PBE run on Fe3Co2Ni (Cmmm), +0.75% biaxial strain in the (010) plane finished: electronic DOS in a window of about ±0.2 eV centered on the Fermi energy = 1.001 states/eV per atom, spin polarisation near the Fermi level = -71.86 %, maximum local spin moment = 2.759 μ_B, energy difference ΔE with respect to the unstrained lattice = 1.060 meV/atom, mean in-plane stress σ∥ (positive = tensile) = 2.201 GPa
r2SCAN+D3(BJ) run on Zn3Cu2O4Cl2 (I4/mmm, #139) finished: crystal density = 5.828 g/cm³, ⟨dNN⟩ = 2.117 angstrom, length of lattice vector a = 3.806 angstrom, unit cell dimension c = 18.02 angstrom, avg. 1NN shell distance (Zn site) = 2.348 angstrom